Simulation summary

WC predicts that Hf2PdTe6 (R-3) has a near-Fermi-level density of states (DOS, window half-width ≈ 0.4 eV) of 0.519 states/eV per atom.
HSE06 hybrid DFT gives Mo4S2Se5Te (P3m1) (on the lattice of Ti4S2Se5Te) a near-Fermi-level density of states (DOS, window half-width ≈ 0.4 eV) of 0.375 states/eV per atom.
AM05 gives MoTiN (P4/nmm) a near-Fermi-level density of states (DOS, window half-width ≈ 0.4 eV) of 0.557 states/eV per atom.
DFT (PBEsol) predicts that RuFe2V5 (Cmmm) has a near-Fermi-level density of states (DOS, window half-width ≈ 0.4 eV) of 1.056 states/eV per atom, a spin polarization near the Fermi level of 17.04 %, a maximum zone-centre vibrational frequency of the computational cell of 326.6 cm^-1, a highest spin moment of any atom of 0.458 μB and an alloy formation enthalpy from the Cmmm parent compounds V5Ru3 and V5Fe3 of 11.85 meV per atom.
AM05 gives Y2CO (R-3m) (remark: doubtful: the average over energy may be far from the value at the Fermi level itself, and can even change the other way) a near-Fermi-level density of states (DOS, window half-width ≈ 0.4 eV) of 0.248 states/eV per atom.
PBEsol+SOC predicts that ScMnAu4 (P4/mmm) has a near-Fermi-level density of states (DOS, window half-width ≈ 0.4 eV) of 0.371 states/eV per atom, a highest spin moment of any atom of 3.875 μB and a maximum on-site orbital magnetic moment (absolute value) of 0.014 μB.
vdW-DF3-opt1 gives Y6SnSiC2 (Fm-3m) a near-Fermi-level density of states (DOS, window half-width ≈ 0.4 eV) of 0.409 states/eV per atom.
r2SCAN+SOC predicts that ordered W0.5Mo0.5Si2C3 (P3m1) has a near-Fermi-level density of states (DOS, window half-width ≈ 0.4 eV) of 0.288 states/eV per atom.
MS-B86bl gives Cu2SiO4 (I-42d) (+0.8% (001) biaxial strain) a near-Fermi-level density of states (DOS, window half-width ≈ 0.4 eV) of 0.417 states/eV per atom, a spin polarization near the Fermi level of -64.81 % and a highest spin moment of any atom of 0.706 μB.
r2SCAN+D3(BJ)-ATM+SOC gives VSe (Pnma) a near-Fermi-level density of states (DOS, window half-width ≈ 0.4 eV) of 0.764 states/eV per atom.
HSE06 hybrid DFT gives Pt4Nb (I4/m) a near-Fermi-level density of states (DOS, window half-width ≈ 0.4 eV) of 0.725 states/eV per atom and a maximum zone-centre vibrational frequency of the computational cell of 197.5 cm^-1.
OFR2 gives Sn3YAs4 (Pm-3m) (remark: doubtful) a near-Fermi-level density of states (DOS, window half-width ≈ 0.4 eV) of 0.322 states/eV per atom.
DFT (PBEsol) gives Nb3Ta4 (P6/mmm) a near-Fermi-level density of states (DOS, window half-width ≈ 0.4 eV) of 0.981 states/eV per atom, a Hill shear modulus of 49.81 GPa, a Hill Young's modulus E_H of 137.6 GPa, a C11 of 274.8 GPa, a C12 of 149.1 GPa and a C13 of 146.0 GPa.
HISS predicts that SnNi5 (Cmmm) has a near-Fermi-level density of states (DOS, window half-width ≈ 0.4 eV) of 0.635 states/eV per atom.
HSE06 hybrid DFT gives NiRhHg4 (I4/mmm) a near-Fermi-level density of states (DOS, window half-width ≈ 0.4 eV) of 0.315 states/eV per atom and a maximum zone-centre vibrational frequency of the computational cell of 204.6 cm^-1.
DFT-LDA gives ordered Mg0.5Cd0.5Sc4Zr (I4/mmm) (+0.8% (110) biaxial strain) a near-Fermi-level density of states (DOS, window half-width ≈ 0.4 eV) of 1.486 states/eV per atom.